Task: estimate the r2SCAN+SOC result for tin substituting for niobium (Sn_Nb) (12-fold site) in Nb5Se4 (space group I4/m) (1 of 15 replaced) (remark: doubtful: it includes the strain energy of another functional's geometry).
Answer: substitution energy 2.10 eV

Q: What does HSE give for indium substituting for silicon (In_Si) in Ni2MgSi2 (space group I4/mmm) (1 of 10 replaced)?
A: The average DOS within approximately ±0.4 eV of the Fermi level is 0.379 states/eV per atom.

Q: What does HSE give for the (001) surface of V2MoO6 (space group P42/mnm) (12.3 Å film)?
A: The magnetic moment is 0.44 μB per atom.

Task: estimate the DFT-LDA result for a (101) film of Ru2BaAs2 (thickness ≈ 8 Å, indices referred to the ordered cell).
Answer: calculated band gap Eg 0.00 eV

Q: What does BEEF-vdW give for the Fe3MnHf4 (110) surface (space group P4/mmm) (thickness t = 11.0 Å)?
A: The average DOS within approximately ±0.2 eV of the Fermi level is 0.774 states/eV per atom, the spin polarization near the Fermi level is -41.22 % and the maximum site-projected spin moment is 2.798 μB.

Task: estimate the GGA-PBEsol result for neutral antisite selenium on the lead sublattice (Se_Pb) (next to 6 Se) in ordered PbS0.5Se0.5 (space group Pmmm) (24 atoms/cell) (remark: doubtful).
Answer: net μ_spin per cell 0.156 μB and maximum site-projected spin moment 0.054 μB

Q: What does optB88-vdW give for neutral antisite cadmium on the mercury sublattice (Cd_Hg) (site 2 of 2) in Zn3Hg2Cd2Te7 (space group Cm) (42 atoms per supercell, pure elements as reference) (remark: doubtful: it includes the strain energy of another functional's geometry)?
A: The formation energy is -0.77 eV.

Q: What does AM05 give for the Ni2Mn3 (101) surface (space group P4/mmm) (thickness t = 10.8 Å) (remark: doubtful: it includes the strain energy of another functional's geometry)?
A: The specific surface energy is 2.50 J/m^2.

Task: estimate the r²SCAN result for the Sc5S6 (010) surface (space group C2/m) (thickness t = 5.4 Å).
Answer: ⟨dNN⟩ 2.534 angstrom, vertical distance between the film's topmost and bottommost nuclei 3.903 angstrom and separation of the closest pair of atoms 2.467 angstrom

Q: What does optB88-vdW give for gallium substituting for magnesium (Ga_Mg) (site 1 of 4) in AlIn2Mg9 (space group P4/mmm) (1 of 36 replaced) (remark: doubtful: it includes the strain energy of another functional's geometry)?
A: The substitution energy is -0.10 eV.

Q: What does r²SCAN give for ordered LaSe0.75S0.25 (space group Pm-3m)?
A: The average volume per atom is 27.8 Å^3/atom.

Task: estimate the r²SCAN result for Y substituting for V in α-V2O5 (space group Pmmn) (1 in 8).
Answer: cell parameter a 3.544 angstrom, average distance from the dopant site to its 5 nearest neighbors 2.250 angstrom and volumetric strain based on volume per atom 11.03 %

Task: estimate the MACE-MPA-0 (machine-learned potential) result for PtLa2N2 (space group I4/mmm).
Answer: average volume per atom 18.0 Å^3/atom

Task: estimate the r2SCAN+D3(BJ) result for ZnTa2BrCl5 (space group Cm).
Answer: density 6.012 g cm⁻³, ⟨dNN⟩ 2.464 angstrom, cell parameter a 14.27 angstrom, b 3.322 angstrom, c 8.456 angstrom and β (conventional cell) 109.4 deg

Task: estimate the r²SCAN result for the InHf4MgN2 (11-20) surface (space group P-6m2) (thickness t = 8.0 Å).
Answer: specific surface energy 1.87 J/m^2

Q: What does r2SCAN+SOC give for the (110) surface of Ta5Mo3 (space group P4/mmm) (11.4 Å film) (remark: doubtful: it includes the strain energy of another functional's geometry)?
A: The specific surface energy is 2.75 J/m^2.